DFT results

[PBEsol] rutile cell of 8 TiO2 formula units with 2 Ti replaced with Y and 1 O atom removed, (110) epilayer commensurately strained on MoO2, most stable atomic arrangement identified, sp. gr. C2 (remark: not checked against measurements; the rutile cell is partly reconstructed; functionals give different space groups; for one orientation of the dopants; the film keeps a shear from its dopants' order): film in-plane strain set through the basal cell parameter (positive in tension) = 2.06 %, in-plane misfit strain from the c lattice constant (tensile positive) = -11.12 %
[PBEsol] (Al, H) co-doped rutile TiO2 (1 Ti-site Al and 1 interstitial H in 8 f.u.), (101) epilayer commensurately strained on IrO2, most stable atomic arrangement identified, sp. gr. P1 (remark: not checked against measurements; for one orientation of the dopants; the film keeps a shear from its dopants' order): film in-plane strain set through the basal cell parameter (positive in tension) = -2.49 %, in-plane misfit strain from the c lattice constant (tensile positive) = 7.48 %